1. TaSi2 (P3112), Bi substituting for Ta, 1 in 9: DFT-PBEsol substitutional energy 6.11 eV
2. WRu12 (No. 204): DFT-HSE06 computed energy gap 0.00 eV